Computed values

ordered In<sub>0.5</sub>Ga<sub>0.5</sub>Te (No. 123) / PET-MAD-S 1.6 (machine-learned potential) / E<sub>form</sub> -0.31 eV/atom
Ge2 Ta1 Ti1 (No. 65) / PBEsol / E<sub>form</sub> -0.34 eV/atom